DFT results

Compound & System & Functional & Remark & Result \\
\hline
α-cristobalite SiO2(101) terminated by 4.9 non-geminal single silanol groups per nm² & reaction O-H* + Hf(OEt)4 → O-Hf(OEt)3* + EtOH (first ligand exchange), lateral cell area of 1.63 nm² & HSE06-D3(BJ)//r²SCAN+rVV10 & not checked against measurements & ΔE_ads before reaction (negative if bound) -1.61 eV; energy of the separated products relative to the separated reactants -1.29 eV; E(separated products, best site found) − E(separated reactants) -1.36 eV; reaction energy to the adsorbed product state, referenced to the separated reactants, before desorption -2.15 eV; energy cost of desorbing the gaseous product from the surface 0.86 eV \\
otherwise Br-covered Si(001)-2×1 & reaction SiH2Cl2(g) → SiHCl2* + H* (dissociative adsorption) at the two atoms of one dimer (bare Si and bare Si), 2.36 nm² cell & r²SCAN+rVV10 & not checked against measurements & ΔE_ads before reaction (negative if bound) -0.65 eV; energy of the product relative to the separated reactants -2.23 eV \\
Si0.5Ge0.5(100) 2×1 with a single H bonded to each dimer atom & etch step (*Ge)(*GeH)(*Si)SiH + HF(g) → (*Ge)(*GeH)(*Si)SiF + H2(g) (HF replacing H), reactant-state bonds at one Si centre: r(Si–H) = 1.49 Å, r(Si–Si) = 2.36 Å, r(Si–Ge) = 2.40/2.45 Å, cell area = 1.22 nm² & rev-vdW-DF2//r²SCAN+rVV10 & not checked against measurements; one random arrangement of the alloy & adsorption energy of the reactant in the initial state, negative when bound -0.19 eV; ΔE (separated reactants → separated products) -1.00 eV; reaction energy to the adsorbed products, referenced to the separated reactants, excluding desorption -1.05 eV; desorption energy of the gaseous reaction product 0.05 eV \\